Relaxed structures from a DFT study of Cu on Al's site at the Al core of the 30° Shockley partial in AlP (F-43m)

They can include metastable forms and reference structures, such as a clean host or a free molecule. Learned potentials proposed many of the starting structures, and made any amorphous part.

The defect in the dipole's cell (Al287CuP288, charge -2), relaxed in r2SCAN:
576
Lattice="20.7067 -18.9869 0.9243 19.6401 18.9869 -0.847 0 0 15.4947" pbc="T T T"
P 12.067 9.077 -0.364
Al 27.758 9.903 -0.287
P 16.599 5.919 -0.199
P 23.333 5.923 -0.161
Al 18.841 6.704 -0.164
Al 25.569 6.714 -0.198
P 18.822 9.078 -0.181
P 25.531 9.086 -0.219
Al 14.319 9.859 -0.249
Al 21.064 9.868 -0.172
P 14.344 12.24 -0.228
Al 16.597 13.026 -0.152
Al 23.312 13.039 -0.166
P 21.165 2.76 -0.085
Al 16.652 3.545 -0.131
Al 23.394 3.553 -0.097
P 21.071 12.241 -0.142
P 16.654 15.4 -0.068
P 23.353 15.411 -0.093
Al 14.546 0.388 0.031
Al 21.293 0.393 0.036
Al 18.911 16.204 -0.042
P 12.328 -0.399 0.092
Al 25.956 -2.76 0.228
Al 12.471 -2.76 0.256
P 28.296 -6.71 0.371
P 30.559 -3.479 0.366
Al 10.312 -5.887 0.456
Al 30.54 -5.883 0.46
P 10.253 -3.515 0.459
P 8.101 -6.724 0.582
Al 5.957 -2.769 0.698
Al 32.837 -2.776 0.755
P 6.13 -0.399 0.835
Al 3.918 0.399 0.914
P 39.775 -0.407 1.037
P 33.082 -0.408 1.082
Al 37.569 0.405 1.086
P 4.1 2.774 1.156
Al 6.376 3.54 1.225
P 6.422 5.923 1.321
Al 31.096 0.724 1.423
Al 33.307 3.622 1.368
P 33.353 5.982 1.451
Al 8.685 6.672 1.492
P 10.998 2.697 1.609
P 31.096 2.963 1.635
P 13.209 5.902 1.648
P 28.874 9.115 1.622
Al 10.941 9.886 1.552
Al 13.239 3.517 1.722
P 26.689 5.931 1.722
Al 15.455 6.694 1.724
Al 28.924 6.742 1.67
P 15.448 9.074 1.699
Al 24.416 9.868 1.728
P 17.798 2.761 1.822
P 24.517 2.766 1.836
Al 20.032 3.547 1.839
Al 26.755 3.556 1.828
P 19.971 5.918 1.779
Al 22.209 6.705 1.775
P 22.179 9.077 1.761
Al 17.696 9.861 1.753
P 17.714 12.237 1.784
P 24.409 12.237 1.759
Al 19.96 13.031 1.803
P 20.012 15.405 1.883
Al 22.26 16.213 1.864
P 15.715 -0.4 1.97
P 22.441 -0.404 1.977
P 29.129 -0.372 1.971
Al 17.931 0.392 1.953
Al 24.661 0.405 1.968
P 18.086 -16.21 2.12
Al 20.325 -15.415 2.086
P 20.335 -3.558 2.099
Al 15.828 -2.767 2.109
Al 22.566 -2.77 2.11
Al 11.193 0.344 2.059
P 20.393 -13.041 2.163
Al 22.636 -12.253 2.174
Al 15.932 -12.233 2.216
P 15.946 -9.866 2.241
P 22.66 -9.877 2.2
Al 18.174 -9.082 2.199
Al 24.906 -9.097 2.244
P 18.156 -6.713 2.18
P 24.902 -6.719 2.217
Al 13.664 -5.927 2.248
Al 20.387 -5.927 2.168
P 13.613 -3.563 2.184
P 27.118 -3.546 2.2
Al 29.363 -2.733 2.248
Al 27.147 -5.926 2.285
P 29.409 -9.917 2.379
Al 11.459 -9.079 2.361
P 11.439 -6.711 2.364
P 31.665 -6.704 2.429
Al 6.999 -5.947 2.543
Al 9.224 -2.747 2.509
Al 33.925 -5.945 2.623
P 7.011 -3.591 2.619
P 33.969 -3.564 2.703
Al 36.242 -2.782 2.795
P 2.772 -0.395 2.844
Al 7.225 0.389 2.833
Al 0.556 0.401 2.904
P 36.404 -0.406 2.991
Al 34.214 0.456 3.05
P 9.306 -0.503 3.088
P 7.49 2.756 3.178
P 34.38 2.805 3.302
Al 32.183 6.741 3.401
Al 9.79 3.438 3.479
Cu 29.989 3.631 3.534
P 9.81 5.849 3.461
P 30.02 5.913 3.535
P 12.065 9.071 3.511
Al 12.054 6.675 3.561
Al 14.314 9.861 3.625
Al 27.762 9.881 3.574
P 14.337 12.246 3.646
P 14.418 2.743 3.688
P 27.878 2.804 3.724
Al 16.652 3.542 3.742
P 16.598 5.915 3.674
P 23.332 5.919 3.709
Al 18.841 6.7 3.709
Al 25.569 6.708 3.659
P 18.82 9.073 3.692
P 25.531 9.08 3.652
Al 21.062 9.863 3.701
P 21.067 12.236 3.733
Al 16.591 13.028 3.719
Al 23.306 13.033 3.709
P 21.164 2.758 3.784
Al 23.392 3.548 3.765
P 16.642 15.405 3.803
P 23.34 15.405 3.788
Al 18.899 16.206 3.827
P 19.085 -0.402 3.893
P 25.772 -0.419 3.922
Al 14.622 0.374 3.923
Al 21.3 0.39 3.892
Al 27.944 0.501 3.865
P 21.432 -16.21 4.014
Al 23.687 -15.422 4.024
P 16.976 -3.561 4.042
Al 19.197 -2.769 4.021
P 12.432 -0.426 3.998
Al 16.973 -15.408 4.068
P 17.04 -13.036 4.139
P 23.752 -13.045 4.111
Al 19.273 -12.249 4.106
P 19.293 -9.876 4.133
Al 21.53 -9.092 4.133
P 21.516 -6.72 4.112
Al 17.027 -5.928 4.114
Al 23.756 -5.939 4.14
P 23.706 -3.57 4.066
Al 12.515 -2.787 4.145
Al 25.942 -2.773 4.106
Al 26.007 -12.268 4.177
P 26.033 -9.885 4.195
Al 14.818 -9.086 4.185
P 14.805 -6.721 4.168
P 28.292 -6.71 4.248
P 12.601 -9.878 4.261
Al 28.284 -9.103 4.295
Al 30.537 -5.887 4.338
P 30.552 -3.484 4.252
Al 10.347 -5.98 4.352
P 10.326 -3.634 4.394
P 8.108 -6.746 4.457
Al 5.937 -2.771 4.579
Al 32.827 -2.762 4.634
P 6.059 -0.397 4.753
Al 3.865 0.404 4.819
P 33.04 -0.387 4.948
P 39.74 -0.402 4.891
Al 37.524 0.406 4.949
P 4.087 2.777 5.042
Al 6.362 3.544 5.109
P 6.417 5.924 5.203
Al 33.291 3.63 5.279
P 33.35 5.986 5.314
P 31.075 2.966 5.44
Al 8.682 6.671 5.365
Al 28.915 6.734 5.424
Al 10.94 9.885 5.425
Al 31.083 0.728 5.504
P 10.974 2.652 5.478
P 13.199 5.88 5.519
P 28.872 9.101 5.494
Al 13.23 3.488 5.59
Al 26.718 3.551 5.596
P 26.682 5.927 5.587
Al 15.448 6.683 5.596
Al 22.211 6.7 5.645
P 15.443 9.065 5.57
P 22.176 9.07 5.634
Al 17.691 9.855 5.625
Al 24.413 9.856 5.597
P 24.399 12.222 5.633
P 17.811 2.761 5.693
P 24.493 2.759 5.716
Al 20.041 3.547 5.713
P 19.974 5.917 5.652
P 17.707 12.231 5.653
Al 19.952 13.026 5.675
Al 22.237 16.209 5.737
P 15.794 -0.412 5.844
P 22.412 -0.411 5.847
P 29.091 -0.387 5.831
Al 17.987 0.394 5.829
Al 24.622 0.397 5.826
P 19.995 15.4 5.752
Al 11.168 0.291 5.897
P 18.073 -16.211 5.989
Al 20.314 -15.415 5.958
P 20.386 -13.041 6.036
Al 22.63 -12.254 6.048
Al 20.383 -5.931 6.041
P 20.328 -3.562 5.972
Al 15.867 -2.78 5.983
Al 22.558 -2.776 5.982
Al 15.93 -12.234 6.089
P 15.943 -9.868 6.115
P 22.655 -9.879 6.075
Al 18.171 -9.084 6.073
Al 24.902 -9.1 6.124
P 18.153 -6.715 6.054
P 24.896 -6.722 6.094
Al 13.689 -5.96 6.119
P 13.664 -3.597 6.056
P 27.108 -3.551 6.078
Al 29.353 -2.741 6.138
Al 11.476 -9.148 6.217
P 11.486 -6.802 6.234
Al 27.141 -5.929 6.164
P 29.407 -9.918 6.254
P 31.663 -6.705 6.304
Al 6.991 -5.981 6.411
Al 9.219 -2.91 6.383
Al 33.918 -5.933 6.498
P 6.981 -3.625 6.494
P 33.956 -3.548 6.584
Al 36.23 -2.775 6.668
P 2.712 -0.399 6.722
Al 0.513 0.406 6.766
Al 7.092 0.385 6.76
P 36.372 -0.4 6.864
Al 34.163 0.446 6.962
P 9.194 -0.607 7.066
P 7.495 2.735 7.054
P 34.389 2.8 7.185
P 9.81 5.846 7.331
Al 32.229 6.736 7.275
Al 9.804 3.439 7.353
Al 29.994 3.652 7.394
P 29.988 6.007 7.397
Al 12.056 6.674 7.43
P 12.063 9.07 7.382
Al 27.754 9.869 7.439
P 16.601 5.917 7.545
Al 25.566 6.702 7.523
P 25.526 9.071 7.527
Al 14.314 9.859 7.494
P 14.337 12.241 7.511
P 14.431 2.746 7.554
P 27.807 2.79 7.571
Al 16.664 3.545 7.609
Al 23.39 3.548 7.646
P 23.33 5.917 7.585
Al 18.843 6.701 7.581
P 18.818 9.073 7.565
Al 21.06 9.861 7.573
P 21.06 12.232 7.605
Al 16.589 13.025 7.589
Al 23.298 13.025 7.581
Al 27.923 0.44 7.723
P 21.165 2.756 7.666
P 16.64 15.4 7.668
P 23.317 15.395 7.656
Al 18.892 16.204 7.699
P 12.504 -0.45 7.772
P 19.095 -0.403 7.789
P 25.731 -0.406 7.78
Al 14.673 0.381 7.753
Al 21.307 0.39 7.781
P 21.419 -16.208 7.887
Al 16.976 -15.407 7.946
Al 23.675 -15.416 7.904
P 16.987 -3.566 7.93
P 23.699 -3.566 7.941
Al 19.205 -2.771 7.903
P 17.037 -13.035 8.015
P 23.746 -13.041 7.986
Al 19.27 -12.248 7.981
P 19.289 -9.875 8.008
Al 21.527 -9.091 8.008
P 21.512 -6.718 7.988
Al 17.031 -5.934 7.995
Al 23.752 -5.936 8.016
Al 12.554 -2.818 7.994
Al 25.935 -2.765 7.98
Al 26.005 -12.276 8.062
P 26.032 -9.892 8.073
Al 14.819 -9.097 8.064
P 14.81 -6.732 8.055
P 28.291 -6.714 8.123
P 30.555 -3.485 8.129
P 12.597 -9.894 8.153
Al 28.283 -9.106 8.17
Al 10.37 -6.084 8.191
Al 30.536 -5.884 8.213
P 10.399 -3.764 8.198
P 8.107 -6.762 8.327
Al 5.905 -2.778 8.452
Al 32.825 -2.719 8.525
P 5.954 -0.406 8.656
Al 3.789 0.414 8.696
P 39.734 -0.405 8.76
Al 37.53 0.405 8.805
P 32.972 -0.353 8.865
P 4.082 2.778 8.915
Al 6.376 3.51 9
P 6.421 5.899 9.083
Al 33.301 3.623 9.152
P 33.348 5.981 9.206
Al 8.683 6.664 9.241
P 11.031 2.698 9.343
P 31.072 2.935 9.329
Al 28.885 6.765 9.349
Al 10.939 9.884 9.298
P 9.264 -0.615 9.368
P 13.216 5.908 9.389
P 15.448 9.075 9.442
P 28.871 9.118 9.369
Al 13.267 3.528 9.459
Al 26.732 3.561 9.529
P 19.974 5.919 9.527
P 26.673 5.93 9.468
Al 15.462 6.698 9.468
Al 22.211 6.705 9.52
P 22.178 9.075 9.508
Al 17.694 9.861 9.498
Al 24.415 9.863 9.47
P 17.706 12.235 9.527
P 24.407 12.231 9.502
Al 19.95 13.027 9.549
P 28.996 -0.418 9.643
P 17.807 2.762 9.569
P 24.511 2.76 9.594
Al 20.037 3.548 9.59
P 19.988 15.399 9.625
Al 22.228 16.206 9.611
P 15.763 -0.404 9.726
P 22.424 -0.406 9.738
Al 11.38 0.351 9.669
Al 17.968 0.394 9.711
Al 24.64 0.395 9.721
Al 20.311 -15.412 9.833
P 18.076 -16.213 9.862
P 20.384 -13.039 9.91
Al 22.627 -12.252 9.924
P 22.652 -9.878 9.949
P 18.153 -6.715 9.937
Al 20.384 -5.929 9.92
P 13.659 -3.587 9.939
P 20.33 -3.56 9.856
P 27.091 -3.563 9.949
Al 15.864 -2.773 9.861
Al 22.561 -2.773 9.863
Al 31.049 0.664 9.917
Al 15.933 -12.234 9.968
P 15.941 -9.867 9.998
Al 18.171 -9.084 9.951
Al 24.899 -9.102 9.998
P 24.89 -6.726 9.967
Al 13.687 -5.952 9.997
Al 27.133 -5.935 10.036
Al 29.326 -2.736 9.993
P 29.407 -9.924 10.127
Al 11.481 -9.137 10.111
P 11.482 -6.792 10.129
Al 9.256 -2.907 10.073
P 31.665 -6.706 10.176
Al 6.999 -5.963 10.279
P 7.009 -3.602 10.346
Al 33.924 -5.941 10.365
P 33.976 -3.563 10.442
Al 36.247 -2.781 10.54
Al 7.302 0.309 10.539
P 2.673 -0.405 10.6
Al 0.487 0.409 10.645
P 36.442 -0.412 10.733
Al 34.23 0.38 10.804
P 7.555 2.68 10.921
P 34.386 2.761 11.048
Al 9.836 3.44 11.231
P 9.82 5.847 11.202
Al 32.236 6.763 11.166
Al 30.034 3.699 11.307
P 29.991 6.044 11.29
Al 12.063 6.681 11.305
P 12.067 9.075 11.256
Al 27.756 9.889 11.322
P 14.426 2.757 11.432
P 16.603 5.921 11.42
Al 25.561 6.716 11.41
P 18.821 9.077 11.439
P 25.529 9.083 11.401
Al 14.318 9.862 11.369
Al 21.062 9.866 11.448
P 14.34 12.242 11.387
P 21.167 2.759 11.54
P 27.858 2.77 11.463
Al 16.66 3.547 11.486
Al 23.394 3.551 11.524
P 23.33 5.921 11.461
Al 18.845 6.704 11.456
P 21.065 12.238 11.477
Al 16.592 13.026 11.467
Al 23.305 13.034 11.451
P 23.337 15.403 11.519
Al 14.609 0.388 11.632
Al 27.974 0.391 11.621
P 16.645 15.4 11.55
Al 18.899 16.205 11.58
P 12.413 -0.42 11.675
P 19.079 -0.398 11.671
P 25.757 -0.403 11.681
Al 21.299 0.392 11.663
P 21.42 -16.207 11.758
Al 16.968 -15.417 11.813
Al 23.676 -15.414 11.778
P 16.975 -3.556 11.813
P 23.703 -3.564 11.819
Al 19.197 -2.766 11.782
P 17.038 -13.043 11.889
P 23.748 -13.039 11.859
Al 19.271 -12.25 11.856
Al 26.008 -12.277 11.932
P 19.29 -9.877 11.884
P 26.036 -9.891 11.943
Al 14.821 -9.08 11.946
Al 21.527 -9.09 11.884
P 14.801 -6.714 11.94
P 21.515 -6.718 11.864
Al 17.026 -5.924 11.874
Al 23.755 -5.934 11.89
Al 12.517 -2.788 11.857
Al 25.939 -2.765 11.857
P 12.595 -9.867 12.049
Al 28.286 -9.103 12.042
P 28.298 -6.708 11.993
P 10.333 -3.633 12.032
P 30.569 -3.466 11.986
Al 10.349 -5.98 12.052
Al 30.541 -5.871 12.08
P 8.109 -6.741 12.198
Al 5.931 -2.761 12.315
Al 32.863 -2.755 12.383
P 6.015 -0.391 12.432
Al 3.831 0.406 12.519
Al 31.13 0.665 12.522
P 39.751 -0.406 12.659
Al 37.546 0.401 12.699
P 33.192 -0.43 12.773
P 4.097 2.774 12.776
Al 6.396 3.496 12.85
P 6.428 5.892 12.941
Al 33.338 3.632 13.012
P 33.362 5.988 13.078
Al 8.686 6.664 13.11
P 11.027 2.711 13.228
P 31.132 2.914 13.216
Al 10.94 9.886 13.171
P 9.119 -0.532 13.312
Al 13.257 3.532 13.34
P 13.217 5.913 13.265
P 26.677 5.937 13.343
Al 15.462 6.701 13.343
Al 28.889 6.779 13.254
P 15.451 9.078 13.317
P 28.87 9.136 13.253
Al 24.414 9.867 13.349
P 17.8 2.763 13.444
Al 26.739 3.566 13.397
P 19.972 5.919 13.401
Al 22.209 6.706 13.398
P 22.178 9.077 13.382
Al 17.698 9.864 13.373
P 17.714 12.239 13.402
P 24.405 12.234 13.375
Al 19.96 13.032 13.424
P 24.517 2.764 13.466
Al 20.033 3.547 13.464
P 20.01 15.405 13.501
Al 22.259 16.212 13.482
P 15.71 -0.394 13.607
P 22.428 -0.403 13.615
P 29.207 -0.344 13.567
Al 11.219 0.345 13.58
Al 17.931 0.394 13.587
Al 24.646 0.399 13.602
P 18.081 -16.213 13.73
Al 20.317 -15.414 13.705
P 20.331 -3.557 13.73
Al 15.831 -2.762 13.737
Al 22.562 -2.77 13.737
P 20.389 -13.04 13.784
Al 22.632 -12.251 13.798
Al 15.944 -12.227 13.841
P 22.659 -9.875 13.822
Al 18.175 -9.079 13.825
P 18.155 -6.711 13.81
P 24.904 -6.715 13.838
Al 20.386 -5.926 13.794
P 13.616 -3.554 13.818
P 27.124 -3.539 13.818
P 15.946 -9.861 13.871
Al 24.905 -9.093 13.867
Al 13.665 -5.921 13.875
Al 27.149 -5.919 13.905
Al 29.365 -2.696 13.856
P 29.409 -9.923 13.998
Al 11.463 -9.073 13.994
P 11.441 -6.709 14.008
P 31.665 -6.704 14.047
Al 9.203 -2.756 13.953
Al 6.995 -5.952 14.152
Al 33.927 -5.952 14.245
P 7.002 -3.601 14.215
P 33.98 -3.578 14.327
Al 36.249 -2.783 14.422
Al 7.266 0.361 14.373
P 2.754 -0.398 14.472
Al 0.545 0.403 14.527
P 36.457 -0.415 14.637
Al 34.27 0.431 14.692
P 7.53 2.722 14.805
P 34.419 2.789 14.918
Al 32.232 6.762 15.036
Al 9.818 3.452 15.1
P 9.817 5.858 15.079
Al 30.037 3.643 15.184
P 30.003 6.003 15.165
Al 12.061 6.682 15.181
P 14.414 2.757 15.311
P 27.842 2.797 15.342
P 19.072 -0.399 15.532
P 25.804 -0.396 15.543
Al 28.011 0.447 15.461
P 21.43 -16.209 15.63
Al 23.687 -15.421 15.642
Al 16.996 -15.407 15.687
P 23.753 -13.044 15.73
Al 19.279 -12.246 15.73
P 21.523 -6.714 15.735
Al 17.02 -5.923 15.742
P 16.965 -3.555 15.676
P 23.717 -3.558 15.688
Al 19.189 -2.766 15.651
P 17.048 -13.035 15.763
Al 26.012 -12.276 15.791
P 19.298 -9.873 15.756
P 26.036 -9.89 15.811
Al 14.815 -9.077 15.815
Al 21.534 -9.087 15.756
P 14.794 -6.711 15.802
Al 23.763 -5.93 15.761
P 12.588 -9.859 15.906
Al 28.287 -9.104 15.913
